Calculated properties

Calculations on C substituting for N (next to 1 Nb and 1 Ta) in Ta3NbN4O4 [Cm] (8.33% C) with DFT (r2SCAN) yield a lattice parameter a of 13.11 angstrom, a unit cell dimension b of 3.860 angstrom, a c lattice constant of 6.748 angstrom, a ⟨d⟩ from the doped site to its 2 NNs of 1.996 angstrom and a relative change in volume per atom of 0.658 %. With DFT (PBEsol), we obtain for antiperovskite Ti₃InC [No. 221] a lattice parameter a of 4.200 angstrom. When it is measured, a = 4.199 Å (perovskite). Calculations on BiSb [R3m] with DFT (PBEsol) yield a lattice parameter a of 4.437 angstrom and a c lattice constant of 11.32 angstrom. Calculations on TaW₂CN₂ [No. 8] with DFT (PBE) yield a lattice parameter a of 7.626 angstrom, a unit cell dimension b of 2.923 angstrom, a c lattice constant of 5.825 angstrom and a lattice parameter β (conventional cell) of 102.0 degrees. With DFT (PBEsol), we obtain for Si on the P site in TlAlPAs [No. 25] (1 in 8) a lattice parameter a of 4.097 angstrom, a unit cell dimension b of 4.137 angstrom, a c lattice constant of 5.878 angstrom, a ⟨d⟩ from the doped site to its 4 NNs of 2.504 angstrom and a relative change in volume per atom of 0.535 %. With DFT (PBEsol), we obtain for vanadium on the Ti site in TiAu₂ [No. 139] (1 in 9) a lattice parameter a of 3.407 angstrom, a c lattice constant of 8.458 angstrom, a ⟨d⟩ from the doped site to its 10 NNs of 2.799 angstrom and a relative change in volume per atom of -0.308 %. Calculations on Nb substituting for Mo (site 2 of 2) in TaMoN2 [P3m1] (1 in 8) with DFT (PBEsol) yield a lattice parameter a of 2.878 angstrom, a c lattice constant of 11.47 angstrom, a ⟨d⟩ from the doped site to its 6 NNs of 2.213 angstrom and a relative change in volume per atom of 0.465 %. With DFT (PBEsol), we obtain for Sc₂Pd₃Al₃ [No. 115] a lattice parameter a of 3.914 angstrom and a c lattice constant of 8.422 angstrom.